Crystal & Space group & Case & Method & Remark & E_vac − E_VBM [eV] \\
\hline
ordered Ga0.5In0.5As & #26 & (110) surface, 7.2 Å thick film & PBEsol & - & 4.98 \\
Nb3SBr7 & P3m1 & sheet, 3 layers & HSE06+D3(BJ) & doubtful: the run may have ended in a false, metastable or unconverged electronic or spin state & 6.54 \\
Ba2MgB2S6 & #12 & (100) surface, 5.0 Å thick film & r2SCAN & - & 4.36 \\
HfTeH2 & R3m & (11-20) surface, 8.9 Å film & MS0 & - & 4.89 \\
AuCoS2 & #13 & (010) surface, 16.6 Å thick film & HSE06 & - & 5.32 \\
HfTi2Se6 & P-31m & sheet, 1 layer & r2SCAN+D3(BJ) & - & 5.47 \\
hafnium(IV) nitride & #12 & (001) surface, 10.8 Å thick film & PBEsol & - & 5.32 \\
Sc2S2Te & #71 & (010) surface, 12.6 Å thick film & r2SCAN & - & 5.59 \\
Rb5AgAs2 & R-3m & (11-20) surface, 8.9 Å film & r2SCAN+rVV10+SOC & - & 2.50 \\
ordered PbS0.75Se0.25 & #11 & (010) surface, 4.2 Å thick film & LDA & - & 5.02 \\
Ge2PtSe2Te2 & #12 & nanosheet, 2 layers thick & TASK & - & 5.44 \\
BaPdO3 & #12 & (010) surface, 11.3 Å thick film & SCAN+rVV10 & - & 5.02 \\
Cu2HfSe3 & #12 & (110) surface, 3.7 Å thick film & HLE16 & - & 7.09 \\
delafossite ScCuO2 & #166 & (11-20) surface, 9.6 Å thick film & r2SCAN & - & 4.28 \\
KCaBrI2 & #11 & (100) surface, 17.5 Å thick film & r2SCAN+D3(BJ) & - & 6.62 \\
Sb2S2Te & #166 & nanosheet, 3 layers thick & HSE06+D3 & - & 6.13 \\
bismuth pyrotitanate & #12 & (110) surface, 5.6 Å thick film & r2SCAN & - & 6.92 \\
HgZn4STe4 & Imm2 & (100) surface, 6.4 Å film & HSE06 & - & 5.88 \\
ordered Ga0.75Al0.25As0.5Sb0.5 & #8 & (010) surface, 10.5 Å thick film & r2SCAN & - & 4.98 \\
Hf2ZrSiC4 & #156 & (11-20) surface, 5.2 Å thick film & HSE06 & - & 3.93 \\
MgY2Te4 & C2/m & (010) surface, 10.6 Å film & PBEsol & - & 5.10 \\
Cs2AuBr7 & I4/mmm & (100) surface, 8.0 Å film & PBEsol & - & 6.33 \\
Sr5N2Se2 & C2/m & (110) surface, 9.2 Å film & HSEsol & - & 4.09 \\
lithium sulfide & #194 & (11-20) surface, 5.8 Å thick film & LAK & - & 5.34 \\